First-principles data

Q: What does r²SCAN on r²SCAN+rVV10 geometries give for the adsorbed product of the step O-H* + SiMe2(NMe2)2 → O-SiMe2(NMe2)* + HNMe2 on α-cristobalite SiO₂(101) surface with 4.9 single silanol groups per nm² (coverage 0.61 per nm²) (remark: the product may have lower forms)?
A: The adsorption-induced vacuum level shift ΔE_vac (relative to the surface without adsorbate) is -0.63 eV.